1. MnAl3 (Pm-3m), element: Al: r²SCAN average Al 2p3/2 screening shift 0.14 eV